First-principles data

| compound | space group | case | functional | result |
|---|---|---|---|---|
| Al5 Co1 W1 | No. 123 | - | PBEsol+DMFT | highest long-lived on-site d-electron moment in the paramagnetic (PM) phase 0.073 Bohr magnetons; largest instantaneous d-shell magnetic moment 1.292 Bohr magnetons; QP mass enhancement 1.046 |
| Ni1 Sc2 Tl1 | No. 123 | - | PBEsol+DMFT | highest long-lived on-site d-electron moment in the paramagnetic (PM) phase 0.074 Bohr magnetons; largest instantaneous d-shell magnetic moment 1.013 Bohr magnetons; QP mass enhancement 1.101 |
| SrCuO2 | Cmcm | +3.6% shear strain between [010] and [001] | PBEsol+DMFT | highest long-lived on-site d-electron moment in the paramagnetic (PM) phase 0.793 Bohr magnetons; largest instantaneous d-shell magnetic moment 0.922 Bohr magnetons |
| Ge2 Mo1 Si2 Zr1 | No. 12 | - | PBEsol+DMFT | highest long-lived on-site d-electron moment in the paramagnetic (PM) phase 0.012 Bohr magnetons; largest instantaneous d-shell magnetic moment 1.726 Bohr magnetons; QP mass enhancement 1.028 |
| Cr3Ge | Pm-3n | - | PBEsol+DMFT | highest long-lived on-site d-electron moment in the paramagnetic (PM) phase 0.196 Bohr magnetons; largest instantaneous d-shell magnetic moment 1.961 Bohr magnetons; QP mass enhancement 1.284 |
| Fe1 Ta5 | No. 123 | +1.2% (100) biaxial strain | PBEsol+DMFT | highest long-lived on-site d-electron moment in the paramagnetic (PM) phase 0.468 Bohr magnetons; largest instantaneous d-shell magnetic moment 1.831 Bohr magnetons; QP mass enhancement 1.203 |
| Mn2GeS4 | I-42m | - | PBEsol+DMFT | highest long-lived on-site d-electron moment in the paramagnetic (PM) phase 4.646 Bohr magnetons; largest instantaneous d-shell magnetic moment 4.685 Bohr magnetons |
| LiRuF6 | P312 | +3% biaxial strain in the (11-20) plane, other dimensions held | PBEsol+DMFT | highest long-lived on-site d-electron moment in the paramagnetic (PM) phase 2.606 Bohr magnetons; largest instantaneous d-shell magnetic moment 2.834 Bohr magnetons |
| PdGeSe4 | P2/m | - | PBEsol+DMFT | highest long-lived on-site d-electron moment in the paramagnetic (PM) phase 0.012 Bohr magnetons; largest instantaneous d-shell magnetic moment 0.960 Bohr magnetons; QP mass enhancement 1.012 |
| Al2 Fe1 Rh3 | No. 123 | uniaxially strained by -1.5% along [100] | PBEsol+DMFT | highest long-lived on-site d-electron moment in the paramagnetic (PM) phase 2.948 Bohr magnetons; largest instantaneous d-shell magnetic moment 3.078 Bohr magnetons |
| TiPtCu4 | F-43m | - | PBEsol+DMFT | highest long-lived on-site d-electron moment in the paramagnetic (PM) phase 0.124 Bohr magnetons; largest instantaneous d-shell magnetic moment 1.643 Bohr magnetons; QP mass enhancement 1.055 |
| Cs2KMoBr6 | Fm-3m | - | PBEsol+DMFT | highest long-lived on-site d-electron moment in the paramagnetic (PM) phase 2.858 Bohr magnetons; largest instantaneous d-shell magnetic moment 3.056 Bohr magnetons |
| Ru1 Sc1 Zn2 | No. 139 | - | PBEsol+DMFT | highest long-lived on-site d-electron moment in the paramagnetic (PM) phase 0.083 Bohr magnetons; largest instantaneous d-shell magnetic moment 1.392 Bohr magnetons; QP mass enhancement 1.095 |
| La1 Ni1 Si2 | No. 166 | using the SrNiSi2 cell parameters | PBEsol+DMFT | highest long-lived on-site d-electron moment in the paramagnetic (PM) phase 0.027 Bohr magnetons; largest instantaneous d-shell magnetic moment 0.961 Bohr magnetons; QP mass enhancement 1.043 |
| Fe1 Mn1 Zn4 | No. 123 | - | PBEsol+DMFT | highest long-lived on-site d-electron moment in the paramagnetic (PM) phase 3.158 Bohr magnetons; largest instantaneous d-shell magnetic moment 3.372 Bohr magnetons |
| Ge1 Mo1 | No. 198 | - | PBEsol+DMFT | highest long-lived on-site d-electron moment in the paramagnetic (PM) phase 0.157 Bohr magnetons; largest instantaneous d-shell magnetic moment 1.770 Bohr magnetons; QP mass enhancement 1.141 |
| B4 Mn1 Zr2 | No. 71 | - | PBEsol+DMFT | highest long-lived on-site d-electron moment in the paramagnetic (PM) phase 1.968 Bohr magnetons; largest instantaneous d-shell magnetic moment 2.705 Bohr magnetons; QP mass enhancement 3.491 |
| Mo1 N4 Ta3 | No. 187 | - | PBEsol+DMFT | highest long-lived on-site d-electron moment in the paramagnetic (PM) phase 0.110 Bohr magnetons; largest instantaneous d-shell magnetic moment 1.663 Bohr magnetons; QP mass enhancement 1.056 |
| Mn2 N1 | No. 194 | - | PBEsol+DMFT | highest long-lived on-site d-electron moment in the paramagnetic (PM) phase 0.387 Bohr magnetons; largest instantaneous d-shell magnetic moment 2.035 Bohr magnetons; QP mass enhancement 1.515 |
| MnCuGa | P63/mmc | +2.4% biaxial strain in the (11-20) plane, other dimensions held | PBEsol+DMFT | highest long-lived on-site d-electron moment in the paramagnetic (PM) phase 3.426 Bohr magnetons; largest instantaneous d-shell magnetic moment 3.595 Bohr magnetons |
| MgMo2O4 | Fd-3m | at 6 GPa | PBEsol+DMFT | highest long-lived on-site d-electron moment in the paramagnetic (PM) phase 0.357 Bohr magnetons; largest instantaneous d-shell magnetic moment 1.747 Bohr magnetons; QP mass enhancement 1.436 |
| Co4 Fe1 Ge3 | No. 123 | - | PBEsol+DMFT | highest long-lived on-site d-electron moment in the paramagnetic (PM) phase 2.551 Bohr magnetons; largest instantaneous d-shell magnetic moment 2.760 Bohr magnetons |
| Rh2Pd3 | I4/mmm | - | PBEsol+DMFT | highest long-lived on-site d-electron moment in the paramagnetic (PM) phase 0.292 Bohr magnetons; largest instantaneous d-shell magnetic moment 1.322 Bohr magnetons; QP mass enhancement 1.302 |
| Co1 Fe1 Mn6 Ni4 | No. 139 | - | PBEsol+DMFT | highest long-lived on-site d-electron moment in the paramagnetic (PM) phase 3.514 Bohr magnetons; largest instantaneous d-shell magnetic moment 3.673 Bohr magnetons |